formula; space group; method; result
HfMn3Co4; P4/mmm, No. 123; PBEsol; "phonon-limited electrical resistivity at 300 K in the lowest-resistivity direction 13.18 μΩ-cm; average phonon-limited current spin polarization -52 %; absolute value of the average spin polarisation of the phonon-limited current 52 %; highest spin polarisation of the phonon-limited conductivity along any direction 58 %"
Cs4K2Ti2O7; P21/c; r2SCAN; volume 22 Å³ per atom
ZrNb2C3; Immm, No. 71; r2SCAN; formation energy per atom -0.8 eV atom⁻¹
Li16Cu32GaGe3Si12; Im-3m, No. 229; PBEsol; "shear modulus 56 GPa; modulus of elasticity 144 GPa"
MgHf3CN3; Pm-3m, No. 221; r2SCAN; "crystal density 11.05 g cm⁻³; E_hull (compound itself excluded from the hull) -22 meV per atom; cohesion energy 7.04 eV atom⁻¹; total density of states (TDOS) at EF 0.11 per eV per atom"
gamma-MnS; P63mc; HSE06; calculated Eg^dir 3.93 eV
Mn2TiO6; P-31m, No. 162; r2SCAN+U, at 300 K with vibrations; vibrationally corrected r²SCAN+U equilibrium volume at 300 K 9.61 Å³ per atom
SiTe2; Ibam, No. 72; HSE06; formation energy per atom -0.1 eV atom⁻¹
pyrochlore Sc2Ge2O7; -; HSE06; "calculated Eg^dir 5.71 eV; calculated band gap with SOC 5.60 eV"
La9BiP6S2 (2-1-16); R-3, No. 148; r2SCAN; work function Φ 3.0 eV
ZnGa2TiN4 (102); I-42m, No. 121; r2SCAN; valence band maximum below the vacuum level 4.9 eV
Ba9Cd4Sb8Te; Pbam; r2SCAN+rVV10; formation energy per atom -1.1 eV atom⁻¹